First-principles data

Cd<sub>3</sub>ZnSeTe<sub>3</sub> (R3m); DFT (r2SCAN); lowest optical phonon at the zone centre (negative if imaginary): 24.49 cm⁻¹